{"compound": "BiTiRuO6", "space_group": "P312", "method": "r2SCAN", "bulk modulus [GPa]": 149}
{"compound": "tetragonal Ga₂BiP", "space_group": "I4̄2d", "method": "r²SCAN+rVV10", "bulk modulus [GPa]": 63}
{"compound": "tetragonal Ti₂MoIn", "space_group": "P4/mmm", "method": "r2SCAN", "bulk modulus [GPa]": 137}
{"compound": "orthorhombic Ni₃O(OH)₄", "space_group": "Pnma", "method": "r²SCAN+U", "bulk modulus [GPa]": 27}
{"compound": "Ti7Sn3H2", "space_group": "Cmmm", "method": "r2SCAN", "bulk modulus [GPa]": 114}
{"compound": "Chevrel-phase Mo₃S₄", "method": "PBEsol", "bulk modulus [GPa]": 77}
{"compound": "monoclinic HfSnSi₄O₁₂", "space_group": "C2/c", "method": "r2SCAN", "bulk modulus [GPa]": 87}
{"compound": "orthorhombic Ba₃Lu₂O₆", "space_group": "Cmce", "method": "r2SCAN", "bulk modulus [GPa]": 95}
{"compound": "cubic AlTa₇N₈", "space_group": "Fm3̄m", "method": "r2SCAN", "bulk modulus [GPa]": 338}
{"compound": "C15 CaNi2", "space_group": "Fd-3m", "method": "r2SCAN", "bulk modulus [GPa]": 101}
{"compound": "RbSb2Se4", "space_group": "P-1", "method": "r²SCAN+rVV10", "bulk modulus [GPa]": 22}
{"compound": "PtCrSbO6", "space_group": "P42nm", "method": "r²SCAN+U", "bulk modulus [GPa]": 236}